C9H11ClN2O [P-1], at 0.5 GPa
functional: SCAN+rVV10
remark: doubtful
electron effective mass: 4.99 electron masses

InAl<sub>3</sub>STe<sub>5</sub> [#8], at 4.5 GPa
functional: DFT-HSE06
remark: doubtful
electron effective mass: 0.24 electron masses

Rb4AuI2Cl [Imma]
functional: DFT-PBEsol
remark: doubtful
electron effective mass: 0.66 electron masses

SiAsS3 [C2/m]
functional: TPSS
electron effective mass: 0.69 electron masses

ZnAl2Se4 [R-3m]
functional: rev-vdW-DF2
electron effective mass: 0.15 electron masses

SnGe<sub>4</sub>Te<sub>5</sub> [#8], +2% uniaxial strain along [100], other dimensions held
functional: mBJ
electron effective mass: 0.11 electron masses

HP1-SiS<sub>2</sub>, -3.6% uniaxial strain along [001]
functional: vdW-DF-C09
electron effective mass: 0.55 electron masses

C<sub>4</sub>H<sub>10</sub>N<sub>2</sub>O<sub>4</sub> [#19], -1.5% biaxial strain in the (001) plane, other dimensions held
functional: r2SCAN+D3(BJ)
electron effective mass: 3.16 electron masses

Cu2ZnSiS4 [Pc], -1.5% uniaxial strain along [100], other dimensions held
functional: DFT-PBEsol
electron effective mass: 0.21 electron masses

NaHg<sub>2</sub>GaS<sub>4</sub> [#40]
functional: BEEF-vdW
electron effective mass: 0.10 electron masses

Li<sub>2</sub>HAsS<sub>4</sub> [#1]
functional: DFT-PBEsol
remark: doubtful
electron effective mass: 1.03 electron masses

SrReF<sub>6</sub> [#166]
functional: DFT-r2SCAN
remark: doubtful: two programs disagree under PBEsol
electron effective mass: 4.84 electron masses

GaAl<sub>3</sub>BN<sub>5</sub> [#160], on the lattice of InAl3BN5
functional: DFT-r2SCAN
electron effective mass: 0.42 electron masses

γ-TeO<sub>2</sub>, +4.5% shear strain between [010] and [100]
functional: DFT-HSE06
electron effective mass: 0.69 electron masses

sodium niobium telluride NaNbTe2 [P-6m2]
functional: MGGAC
electron effective mass: 0.50 electron masses

BTe<sub>3</sub>O<sub>3</sub>F<sub>15</sub> [#176], -3% biaxial strain in the (0001) plane
functional: DFT-r2SCAN
electron effective mass: 1.09 electron masses

β-Si<sub>3</sub>N<sub>4</sub> [#176], -2.4% uniaxial strain along [0001]
functional: DFT-PBEsol
remark: doubtful
electron effective mass: 0.70 electron masses
measured: Si3N4 (amorphous): electron mass 0.5 m_e (film, approximate value)

CsKCa<sub>2</sub>Sb<sub>2</sub> [#99]
functional: MVS
electron effective mass: 0.68 electron masses

RbLiH2Br2Cl2 [P1]
functional: DFT-PBEsol
remark: doubtful: it relaxed to a cell whose proportions differ from the given one's by over 8%
electron effective mass: 0.41 electron masses

Li2MgSnS4 [I-4]
functional: TASK
remark: doubtful
electron effective mass: 1.08 electron masses

HgPbZnCdS<sub>4</sub> [#8]
functional: PBEsol+D3(BJ)
electron effective mass: 0.36 electron masses

Y<sub>2</sub>SSe<sub>2</sub> [#160]
functional: HSE06+D3(BJ)
electron effective mass: 0.63 electron masses

SrPbZn2Cl8 [I-4]
functional: GLLB-SC
remark: doubtful
electron effective mass: 0.94 electron masses

LaGaOSe<sub>2</sub> [#129]
functional: DFT-PBEsol
electron effective mass: 1.09 electron masses

PbBrCl [Cmmm], on the lattice of CaBrCl
functional: DFT-r2SCAN
electron effective mass: 0.29 electron masses

Na<sub>4</sub>CdAs<sub>2</sub> [#166]
functional: LAK
electron effective mass: 0.19 electron masses

Ta2SnO6 [C2/c], at 10 GPa
functional: DFT-r2SCAN
remark: doubtful
electron effective mass: 1.67 electron masses

Cd<sub>2</sub>AlIn<sub>3</sub>S<sub>8</sub> [#166]
functional: r2SCAN+rVV10
electron effective mass: 0.16 electron masses

SnC2N2Te2 [P-1]
functional: HLE16
remark: doubtful
electron effective mass: 1.42 electron masses

AgAlTiTe<sub>4</sub> [#82]
functional: DFT-PBEsol
electron effective mass: 0.65 electron masses

SrWO<sub>4</sub> [#13], +1.5% uniaxial strain along [001]
functional: DFT-PBEsol
remark: doubtful
electron effective mass: 2.46 electron masses

Sn<sub>3</sub>PtS<sub>7</sub>Te [#160]
functional: DFT-HSE06
electron effective mass: 0.49 electron masses